At the r2SCAN meta-GGA level, alpha-CuVO3 shows a shear modulus of elasticity of 37 GPa and a Young's modulus of elasticity of 102 GPa. According to r2SCAN meta-GGA, ThAsSe [P4/nmm, tetragonal] has a shear modulus of elasticity of 44 GPa and a Young's modulus of elasticity of 114 GPa. At the r2SCAN+rVV10 level, BiAlTeCl4 [I-4] shows a shear modulus of elasticity of 7 GPa and a Young's modulus of elasticity of 18 GPa. At the r2SCAN meta-GGA level, Y6UO12 [R-3, rhombohedral] shows a shear modulus of elasticity of 63 GPa and a Young's modulus of elasticity of 165 GPa. According to r2SCAN meta-GGA, TiNi3Al2 [P-3m1, trigonal] has a shear modulus of elasticity of 82 GPa and a Young's modulus of elasticity of 213 GPa. According to r2SCAN+rVV10, KSn3As3 [Pnma, orthorhombic] has a shear modulus of elasticity of 17 GPa and a Young's modulus of elasticity of 41 GPa. At the r2SCAN meta-GGA level, LiNi4O5 [I4/m, tetragonal] shows a shear modulus of elasticity of 97 GPa and a Young's modulus of elasticity of 248 GPa. At the r2SCAN meta-GGA level, Ca2Pd2Bi [Fdd2, orthorhombic] shows a shear modulus of elasticity of 19 GPa and a Young's modulus of elasticity of 52 GPa. At the r2SCAN+rVV10 level, lithium niobate-type zinc metagermanate shows a shear modulus of elasticity of 118 GPa and a Young's modulus of elasticity of 302 GPa. At the r2SCAN+D4 level, CuSbS3 [R-3, rhombohedral] shows a shear modulus of elasticity of 22 GPa and a Young's modulus of elasticity of 56 GPa. According to r2SCAN meta-GGA, Ca3ZnO [Pm-3m, cubic] has a shear modulus of elasticity of 31 GPa and a Young's modulus of elasticity of 77 GPa. At the r2SCAN+rVV10 level, La5P4Te [Immm, orthorhombic] shows a shear modulus of elasticity of 44 GPa and a Young's modulus of elasticity of 111 GPa. According to r2SCAN meta-GGA, Li2ThN2 [P-3] (no spin) has a shear modulus of elasticity of 67.8 GPa and a Young's modulus of elasticity of 171 GPa. According to r2SCAN meta-GGA, Ba2La2O5 [Pbam] has a shear modulus of elasticity of 25 GPa and a Young's modulus of elasticity of 66 GPa. At the r2SCAN meta-GGA level, Cd2OS [I-42d, tetragonal] shows a shear modulus of elasticity of 16 GPa and a Young's modulus of elasticity of 46 GPa. At the r2SCAN meta-GGA level, rammelsbergite (nickel diarsenide) shows a shear modulus of elasticity of 68 GPa and a Young's modulus of elasticity of 172 GPa. According to r2SCAN+rVV10, wolframite-type scandium orthotantalate has a shear modulus of elasticity of 79 GPa and a Young's modulus of elasticity of 209 GPa. At the r2SCAN+rVV10 level, Ag2HgSnSeS3 [Cm, monoclinic] shows a shear modulus of elasticity of 12 GPa and a Young's modulus of elasticity of 34 GPa. According to r2SCAN+rVV10, SrPd2Bi2 [P2_1/m, monoclinic] has a shear modulus of elasticity of 17 GPa and a Young's modulus of elasticity of 47 GPa. According to r2SCAN meta-GGA, Zn3MnS4 [I-42m, tetragonal] has a shear modulus of elasticity of 30 GPa and a Young's modulus of elasticity of 78 GPa. According to r2SCAN meta-GGA, CaAs2O6 [P-31m, trigonal] has a shear modulus of elasticity of 73 GPa and a Young's modulus of elasticity of 185 GPa. According to r2SCAN+D4, silicon monoselenide [Cmcm, orthorhombic] has a shear modulus of elasticity of 19 GPa and a Young's modulus of elasticity of 47 GPa. According to r2SCAN+rVV10, K2Cu3US5 [Cmcm, orthorhombic] has a shear modulus of elasticity of 24 GPa and a Young's modulus of elasticity of 60 GPa. At the r2SCAN+rVV10 level, Sr2PdHg [Fm-3m, cubic] shows a shear modulus of elasticity of 17 GPa and a Young's modulus of elasticity of 44 GPa.